DFT results

antifluorite Rb2Se in Fm-3m
functional: derived from G0W0 with the Bethe-Salpeter equation (from r2SCAN)
theoretical absolute deviation of the optical gap from 3.1 eV: 0.03 eV